{"formula": "gaseous CHFClI⁻", "case": "doublet, in loosely held pieces, anion of: chlorofluoroiodomethane", "xc": "ωB97X-D3(BJ)", "spin population (Hirshfeld) of the hydrogen atom": 0.04, "spin population (Hirshfeld) of the fluorine atom": 0.11, "spin population (Hirshfeld) of the chlorine atom": 0.15, "spin population (Hirshfeld) of the iodine atom": 0.01}